| formula | space group | case | theory | remark | result | lab value |
|---|---|---|---|---|---|---|
| ordered AlAs0.8Sb0.2 | R3m, No. 160 | - | optB86b-vdW | - | average electron effective mass 0.33 m_0 | - |
| Cs2Hg3Ti2S8 | P-1, No. 2 | - | HSE12s | - | calculated minimum direct band gap 3.152 eV | - |
| MgCdZn3Te5 | R3m, No. 160 | - | HSE06 | - | formation energy per atom -0.69 eV per atom | - |
| BaPt3O6 | Cmmm, No. 65 | - | WC | - | electronic DOS in a window of about ±0.2 eV centered on the Fermi energy 0.291 states/eV per atom | - |
| Ni4ZnAs3 | P-6m2, No. 187 | - | GGA-PBEsol | - | lowest ω_opt(Γ) (< 0 if imaginary) 84.19 cm^-1 | - |
| PtIr2 | P-3m1, No. 164 | - | HSE12 | - | calculated E_g 0.00 eV | - |
| InPd | P63/mmc, No. 194 | - | HSE03 | without LO-TO splitting | maximum zone-center phonon frequency (no LO-TO splitting) 185 cm^-1 | - |
| VCu2 | P6/mmm, No. 191 | - | SevenNet-0 (machine-learned potential) | - | VRH shear modulus G 69.47 GPa; Hill-averaged Young's modulus 183.4 GPa; single-crystal elastic constant C11 279.5 GPa; single-crystal elastic constant C12 117.7 GPa; single-crystal elastic constant C13 112.5 GPa; single-crystal elastic constant C33 283.3 GPa | - |
| Zr2GaN | R-3m, No. 166 | - | SevenNet-0 (machine-learned potential) | - | lowest ω_opt(Γ) (< 0 if imaginary) 103.4 cm^-1 | - |
| BaPt2Ni | R-3m, No. 166 | - | GGA-PBEsol | - | formation energy per atom -0.40 eV per atom | - |
| Mg3AgCu2 | P-3m1, No. 164 | - | AM05 | - | formation energy per atom -0.09 eV per atom | - |
| Au3CoNi2O6 | C2/m, No. 12 | - | GAM | not the ground state | electronic DOS in a window of about ±0.4 eV centered on the Fermi energy 0.496 states/eV per atom; electron spin polarization in an energy window around E_F 51.99 %; max. atomic spin moment m_s 0.933 Bohr magnetons | - |
| ullmannite-type IrSbSe | - | - | r²SCAN | - | VRH shear modulus G 90.39 GPa; Hill-averaged Young's modulus 224.1 GPa; single-crystal elastic constant C11 293.8 GPa; single-crystal elastic constant C12 67.99 GPa; single-crystal elastic constant C44 77.87 GPa | - |
| Ca2Li2SeTeF2 | P4mm, No. 99 | - | vdW-DF3-opt2 | - | cell volume per atom 18.2 Å^3/atom | - |
| Rb2KNaPt2C4 | Cm | - | PET-OMAD-S (machine-learned potential) | - | formation energy per atom 0.02 eV per atom | - |
| ThCr2Si2-type BaZn2As2 | - | - | rSCAN | - | electronic DOS in a window of about ±0.2 eV centered on the Fermi energy 0.015 states/eV per atom | - |
| Sn2Pb2STe2Se | Pm, No. 6 | - | r²SCAN | - | direction-averaged hole mass m_h (harmonic mean) 0.678 m_0 | - |
| ordered Al0.5Ga1.5S3 | P1, No. 1 | - | GGA-PBEsol | - | average electron effective mass 0.26 m_0 | - |
| TaWTi2C4 | P3m1 | on the lattice of TaWMo2C4 | r²SCAN+SOC | - | electronic DOS in a window of about ±0.2 eV centered on the Fermi energy 0.507 states/eV per atom | - |
| NbVN2 | Imm2 | +2.4% uniaxial strain along [001], other dimensions held | HSE12s | - | calculated E_g 0.00 eV | - |
| zinc-blende GaN | F-43m | - | PET-OMAD-S (machine-learned potential) | - | formation energy per atom -0.61 eV per atom | GaN (P63mc): formation enthalpy -37.7 kcal/mol (N2 equilibrium pressure) |
| ScNiPdIn | F-43m, No. 216 | - | GGA-PBEsol | - | formation energy per atom -0.64 eV per atom | - |
| NbNi2Si2 | I4/mmm, No. 139 | - | PET-OMAD-S (machine-learned potential) | - | VRH shear modulus G 62.28 GPa; Hill-averaged Young's modulus 168.4 GPa; single-crystal elastic constant C11 232.9 GPa; single-crystal elastic constant C12 157.1 GPa; single-crystal elastic constant C13 164.7 GPa; single-crystal elastic constant C33 281.1 GPa | - |
| AgCoZnGa | F-43m, No. 216 | - | HSE06 | - | formation energy per atom -0.09 eV per atom | - |